DFT results

Within r²SCAN, VNiPt(131) (Cmcm, No. 63) is found to have a surface energy of 2.05 J/m^2.

Within r2SCAN+rVV10, Hf5Pt2Cu3In3Sn2 (C2, No. 5) is found to have a mass density of 11.32 g/cc, a signed distance to the hull of all other phases (positive above) of 36 meV/atom and a cohesive energy of the solid of 5.42 eV per atom.

Within r²SCAN, the (11-22) surface of Hf7N (P63/mmc) is found to have an electron work function of 3.22 eV.

Within r2SCAN+rVV10, BeReON2H (R3m, No. 160) is found to have a volume per atom of 8.1 Å³ per atom.

Within r²SCAN, Ge12Si12O47Se (P1, No. 1) is found to have a net spin moment of 0.00 Bohr magnetons per atom.

Within r²SCAN, Fe5As4 (I4/m, No. 87) is found to have a mass density of 7.29 g/cc, a signed distance to the hull of all other phases (positive above) of 6 meV/atom, a cohesive energy of the solid of 3.96 eV per atom and a density of states at the Fermi level of 0.38 per eV per atom.

CoNiBeSi (P4/nmm, No. 129) was studied in r²SCAN, where its volume per atom equals 9.7 Å³ per atom.

Within r2SCAN+rVV10, PbY2ThTe6 (C2/m) is found to have a mass density of 6.31 g/cc, a signed distance to the hull of all other phases (positive above) of 53 meV/atom and a cohesive energy of the solid of 4.63 eV per atom.